Computed values

Q: What does one-shot HSE06 on r²SCAN+rVV10 orbitals and geometries give for a freestanding HfO2 membrane with (101) faces and 8 cation layers, derived from the polar oIII polymorph (Pca2_1) (polar direction c, 36 Å² surface cell with 1 H⁺ attached to the negative face and 1 F⁻ to the positive face) (remark: not checked against measurements; sensitive to the arrangement of H)?
A: The ionisation energy change ΔIE from the bare film (bulk band-edge reference, two-face average) is -0.17 eV.

Task: estimate the HSE06-D3(BJ)//r²SCAN+rVV10 result for TiCl4 adsorbed on methylated amorphous SiO2 with 2.8 Si-CH3/nm² and 1.4 OH/nm² (model of SiOCH) (1.45 nm² of surface per supercell) (remark: not checked against measurements; one patch of a glass that a learned potential made; the slab may have a lower form).
Answer: molecular adsorption energy, E(surface + molecule) − E(surface) − E(molecule) -0.70 eV

Task: estimate the r²SCAN+rVV10 result for a lone copper adatom at a B step on Cu(111) whose edge has tin in every second site (remark: the adatom is metastable, as it's lower once it enters or rearranges the surface; the added element's arrangement is assumed).
Answer: distance to the nearest Cu atom at the step's foot 2.38 angstrom, net Bader charge at the bottom of the step 0.01 e and absolute Hirshfeld spin moment at the foot of the step 0.00 μ_B

Q: What does HSE06 ΔSCF on r²SCAN geometries give for W on Mo's site in 2H-MoS2 (P63/mmc) (2H polytype, at the measured lattice, charge 0, atom: Mo with 6 S at 2.40 to 2.41 Å, 3.2 Å from the defect) (remark: such values missed their lab check, which had only other elements)?
A: The Mo 3d core-electron binding energy shift (ΔCEBE) relative to the pristine lattice is -0.02 eV.

Task: estimate the DD-PBE0 on HSE06 geometries result for a Co interstitial defect in α-GaN (charge +2, spin 3/2, about C3v symmetry, nucleus: Co with 3 N at 2.04 Å and 6 Ga at 2.32 to 2.58 Å, part of the defect and with the most spin) (remark: transition-metal guests' couplings missed their lab check; the orbital term is left out, and may be large).
Answer: one-third of the trace of the ⁵⁹Co hyperfine tensor -127 MHz and ⁵⁹Co anisotropic HFCC T (A_∥ = a_iso + 2T) 17.1 MHz

Task: estimate the r²SCAN+rVV10 result for Ce:Hf0.5Zr0.5O2 in the non-polar Pbcn phase, 6.25% Ce on cation sites (zero external stress, random alloy modelled by one Hf15Zr15Ce2O64 SQS).
Answer: shortest axis of the pseudocubic unit cell 5.002 angstrom, intermediate axis length of the pseudocubic unit cell 5.209 angstrom and longest pseudocubic lattice parameter 5.664 angstrom

Task: estimate the HSE06 (relaxed in HSE06) result for an interstitial O2 molecule in amorphous Ga-Zn oxide (Ga:Zn = 1:5) (at a site beside a void where it rests at charge 0 as a triplet O2 molecule, with O bonded to no metal, and O bonded to Zn at 2.47 Å, Fermi level at the conduction band minimum, against O2 gas) (remark: a learned potential made the glass; not checked against measurements, and a related check on crystals missed; without dispersion; one site in one model; includes a lasting rearrangement of the glass).
Answer: formation energy of the defect in the -2 charge state -0.88 eV

Q: What does binary-encounter-Bethe (BEB) theory on Hartree-Fock orbitals with an ωB97M-V threshold give for gaseous NHF2 (name: difluoroamine) (remark: not checked against measurements)?
A: The 200 eV total electron ionisation (EI) cross-section is 3.71 Å², the 500 eV total electron ionisation (EI) cross-section is 2.47 Å² and the 1000 eV total electron ionisation (EI) cross-section is 1.58 Å².

Q: What does LAK on r²SCAN geometries give for an H atom (neighbours Zn at 1.80 Å (which has 3 O), Ga at 1.84 Å (4 O), In at 2.13 Å (5 O); nearest O at 2.54 and 2.66 Å) at an O vacancy holding one H (charge +1; as H on metal; the missing O was bonded to 1 In, 1 Ga and 1 Zn; nearest metals Ga at 1.8 Å, Zn at 1.9 Å, In at 2.2 Å, Zn at 3.2 Å and Ga at 3.2 Å) in amorphous InGaZnO4 cooled from the melt at 270 K/ps (remark: such values missed their lab check, which had only other elements; a learned potential made the glass)?
A: The ²H quadrupolar coupling constant (C_Q) is -0.038 MHz and the η (EFG) is 0.59.

Q: What does r²SCAN ΔSCF on HSE06 geometries give for an O atom (bonded to 2 Ge at 1.75 Å with an angle of 132°; 3.6 Å from the defect's centre; 1.0 Å into the Ge from the interface) at a Ge dangling bond (backed by two O and one Ge) (charge -1; 1.5 Å into the amorphous GeO2 from the interface) in a stack of Ge(001) with an overlayer of GeO2 (model 2) (remark: atoms' shifts narrowly missed their lab check; one small model of the interface)?
A: The E_B(O 1s, with defect) − E_B(O 1s, same atom without defect) is -0.33 eV.

Task: estimate the RPBE result for a supported Ru_6 cluster on bare RuO2(110) (lowest-energy structure found, unreacted with the surface) (remark: the same calculation in r2SCAN+rVV10 missed its lab check; rests on an intact structure that is metastable against reacting with the surface; the slab's magnetism may be an artefact).
Answer: fragmentation energy into adsorbed clusters of 4 and 2 atoms 2.99 eV and fragmentation energy into adsorbed clusters of 3 and 3 atoms 3.50 eV

Task: estimate the CCSD(T)//ωB97X-D3(BJ) result for the gas-phase dissociative ionization e⁻ + AsMe2(NHMe) → AsMe2⁺ + NHMe + 2 e⁻ (remark: not checked against measurements).
Answer: thermochemical threshold at 0 K 10.58 eV